Computed values

We ran r²SCAN+rVV10 on Hg2GeSe4 (I-4) and found that its density ρ is 7.10 g cm⁻³, its energy relative to competing phases is -13 meV atom⁻¹ and its crystal binding energy relative to isolated atoms is 2.62 eV per atom. Experimentally, it has a density of 7.231 g/cm³ (low-temperature tetragonal, calculated from lattice parameters, X-ray).

We ran DFT-r2SCAN on BaLaMgRuO6 (F-43m) and found that its largest site-resolved magnetic moment is 1.52 μB, its μ_0M is 0.00 T and its magnetic energy difference ΔE = E_other − E_FM (lowest-energy other order) is -47 meV per magnetic atom.

We ran r²SCAN+rVV10 on BiRhTe (P2_13) and found that its ΔH_f is -0.4 eV per atom.

When Rb2AgSb (Cmcm) is calculated with DFT-r2SCAN, the density ρ is 4.37 g cm⁻³, the energy relative to competing phases is -37 meV atom⁻¹ and the crystal binding energy relative to isolated atoms is 2.21 eV per atom.